{"formula": "amorphous Si0.71Ge0.29O2", "xc": "r²SCAN with HSE06's shift", "remark": "a learned potential made the glass", "computed Tauc optical gap [eV]": 6.08, "n at 633 nm": 1.496}
{"formula": "amorphous Ge–Se (30 at.% Ge and 70 at.% Se)", "xc": "r²SCAN with HSE06's shift", "remark": "a learned potential made the glass", "n at 1550 nm": 2.399}
{"formula": "amorphous Ge0.23Sb0.42Te0.35", "xc": "DFT (r2SCAN)", "remark": "a learned potential made the glass", "static k value": 37.0}
{"formula": "amorphous In60Si30Zn10 oxide", "xc": "DFT (r2SCAN)", "remark": "a learned potential made the glass", "static k value": 12.2}